Computed values

Ag(001) on LiF(001) (rock salt structure) | r²SCAN+rVV10 with HSE06 band edges | electron barrier: 5.93 eV
Pnma SrRuO3(010)/P4/nmm PrSF(001) stack | r²SCAN+rVV10 with HSE06 band edges (remark: this method failed a lab check: a barrier's change between two metals on one substrate; 4f levels left out) | electron barrier: 1.89 eV | hole barrier: 0.190 eV
P4/nmm HfSiS(001)/Pnma TlF3(010) stack | r²SCAN+rVV10 with HSE06 band edges (remark: this method failed a lab check: a barrier's change between two metals on one substrate) | electron barrier: -0.691 eV | hole barrier: 3.93 eV
Fm-3m Rh(100)/I41/amd TiO2(112) stack | r²SCAN+rVV10 with HSE06 band edges (remark: this method failed a lab check: a barrier's change between two metals on one substrate) | electron barrier: 0.438 eV | hole barrier: 3.15 eV [observed: Rh on TiO2 (rutile): Schottky barrier for electrons = 0 eV (n-type, in hydrogen atmosphere)]
C2/m NbSb2(001) on I41/amd YVO4(110) | r²SCAN+rVV10 with HSE06 band edges (remark: this method failed a lab check: a barrier's change between two metals on one substrate) | electron barrier: 0.386 eV | hole barrier: 4.07 eV
BiOI monolayer on a Pb(111) electrode | r²SCAN+rVV10 with HSE06 band edges (remark: this method failed a lab check: a barrier's change between two contacts, against spectra) | electron barrier: -0.470 eV | hole barrier: 2.53 eV
P42/mnm RuO2(100)/I41/amd Mg2NF(001) stack | r²SCAN+rVV10 with HSE06 band edges (remark: this method failed a lab check: a barrier's change between two metals on one substrate) | electron barrier: 2.88 eV | hole barrier: 0.794 eV
K on GaAs(001) | r²SCAN with HSE06 band edges (remark: this method failed a lab check: a barrier's change between two contacts on one III–V crystal; this method failed a lab check: a barrier's change between two nitrides or other such compounds on Si or Ge) | electron barrier: 0.694 eV | hole barrier: 0.531 eV
Fm-3m Rh(100)/I41/a SrWO4(001) stack | r²SCAN+rVV10 with HSE06 band edges (remark: this method failed a lab check: a barrier's change between two metals on one substrate) | electron barrier: 2.00 eV | hole barrier: 3.95 eV
I4/mmm MoSi2(110)/R-3m Ba2NF(0001) stack | r²SCAN+rVV10 with HSE06 band edges (remark: this method failed a lab check: a barrier's change between two metals on one substrate) | electron barrier: 1.24 eV | hole barrier: 0.602 eV
Fm-3m Al(100)/F-43m ScPtSb(100) stack | r²SCAN+rVV10 with HSE06 band edges (remark: this method failed a lab check: a barrier's change between two metals on one substrate) | electron barrier: 0.870 eV | hole barrier: -0.0931 eV
Pd on InP(001) | r²SCAN with HSE06 band edges (remark: this method failed a lab check: a barrier's change between two contacts on one III–V crystal; this method failed a lab check: a barrier's change between two nitrides or other such compounds on Si or Ge) | electron barrier: 0.338 eV | hole barrier: 0.998 eV [observed: Pd on InP: Schottky barrier for electrons = 0.41 eV (single crystal, (110) face, n-type, clean UHV-cleaved surface, I-V), Schottky barrier for holes = 0.9 eV ((100) face, 300 K, p-type, chemically etched surface, C-V)]
P63/mmc Be(0001) on Pnma SrZrO3(101), fit 2 | r²SCAN+rVV10 with HSE06 band edges (remark: this method failed a lab check: a barrier's change between two metals on one substrate) | electron barrier: 1.82 eV | hole barrier: 3.48 eV
InSe monolayer on a NbS2 electrode | r²SCAN+rVV10 with HSE06 band edges (remark: this method failed a lab check: a barrier's change between two contacts, against spectra) | electron barrier: 1.81 eV | hole barrier: 0.598 eV
C2/m TaAs2(100)/R-3c LaAlO3(11-20) stack | r²SCAN+rVV10 with HSE06 band edges (remark: this method failed a lab check: a barrier's change between two metals on one substrate) | electron barrier: 1.74 eV | hole barrier: 3.50 eV
Fm-3m HfN(100)/P21 HfZrO4(001) [ferroelectric hafnia (100)] stack | r²SCAN+rVV10 with HSE06 band edges (remark: this method failed a lab check: a barrier's change between two metals on one substrate) | electron barrier: 1.03 eV | hole barrier: 4.69 eV
La2O3(0001) (A-type sesquioxide type)/Tl(0001) interface | r²SCAN+rVV10 with HSE06 band edges | electron barrier: 1.92 eV
Ag(001) on AlF3(11−20) (rhombohedral trifluoride structure) | r²SCAN+rVV10 with HSE06 band edges | electron barrier: 1.50 eV
Mo2C in contact with Ga2AsP(001) | r²SCAN with HSE06 band edges (remark: this method failed a lab check: a barrier's change between two contacts on one III–V crystal; this method failed a lab check: a barrier's change between two nitrides or other such compounds on Si or Ge) | electron barrier: 1.07 eV | hole barrier: 0.737 eV
P63/mcm Ti5Si3(10-10)/F-43m TiPtSn(110) stack | r²SCAN+rVV10 with HSE06 band edges (remark: this method failed a lab check: a barrier's change between two metals on one substrate) | electron barrier: 0.833 eV | hole barrier: 0.372 eV
Sc2O3(110) (bixbyite type)/TiAl(101) interface | r²SCAN+rVV10 with HSE06 band edges | electron barrier: 1.17 eV
Fm-3m Al(110)/I-42d CdSiAs2(110) stack, fit 2 | r²SCAN+rVV10 with HSE06 band edges (remark: this method failed a lab check: a barrier's change between two metals on one substrate) | electron barrier: 0.670 eV | hole barrier: 0.784 eV
Pm-3m TiRu(100)/Pna21 BeSiN2(010) stack | r²SCAN+rVV10 with HSE06 band edges (remark: this method failed a lab check: a barrier's change between two metals on one substrate) | electron barrier: 2.65 eV | hole barrier: 3.85 eV
GeO2(101) (rutile structure)/Ni(001) interface | r²SCAN+rVV10 with HSE06 band edges | electron barrier: 0.871 eV
Fm-3m NiSi2(110)/Fd-3m Ca2Ta2O7(110) stack | r²SCAN+rVV10 with HSE06 band edges (remark: this method failed a lab check: a barrier's change between two metals on one substrate) | electron barrier: 1.35 eV | hole barrier: 2.36 eV
Im-3m W(110)/F-43m CuBr(110) stack | r²SCAN+rVV10 with HSE06 band edges (remark: this method failed a lab check: a barrier's change between two metals on one substrate) | electron barrier: 1.24 eV | hole barrier: 0.951 eV
Fm-3m HoTe(100)/Fm-3m MnO(100) stack | r²SCAN+rVV10 with HSE06 band edges (remark: this method failed a lab check: a barrier's change between two metals on one substrate; 4f levels left out) | electron barrier: 0.0903 eV | hole barrier: 2.92 eV
P6/mmm NbB2(10-11) on Fm-3m MgO(100) | r²SCAN+rVV10 with HSE06 band edges (remark: this method failed a lab check: a barrier's change between two metals on one substrate) | electron barrier: 3.23 eV | hole barrier: 3.46 eV
Fm-3m Ca(110)/R3c BiAlO3(11-20) stack | r²SCAN+rVV10 with HSE06 band edges (remark: this method failed a lab check: a barrier's change between two metals on one substrate) | electron barrier: 0.731 eV | hole barrier: 2.95 eV
Ru in contact with CdS(0001) | r²SCAN with HSE06 band edges (remark: this method failed a lab check: a barrier's change between two contacts on one III–V crystal; this method failed a lab check: a barrier's change between two nitrides or other such compounds on Si or Ge) | electron barrier: -0.362 eV | hole barrier: 2.53 eV [observed: Ru on CdS: Schottky barrier for electrons = 1.28 eV (in air)]
Fm-3m Cu(110)/P3121 GeO2(10-11) stack | r²SCAN+rVV10 with HSE06 band edges (remark: this method failed a lab check: a barrier's change between two metals on one substrate) | electron barrier: 1.34 eV | hole barrier: 4.09 eV
C2/m Pt3Si(110)/Fm-3m BaSe(100) stack | r²SCAN+rVV10 with HSE06 band edges (remark: this method failed a lab check: a barrier's change between two metals on one substrate) | electron barrier: 0.845 eV | hole barrier: 1.82 eV